Simulation summary

[GGA-PBEsol] ordered Ba₀.₅Sr₀.₅InP [Imma, orthorhombic]: Ba–neighbour distance averaged over the 5 closest atoms = 3.121 Å
[GGA-PBEsol] BaSrAl4O8 [P1]: Ba–neighbour distance averaged over the 5 closest atoms = 2.719 Å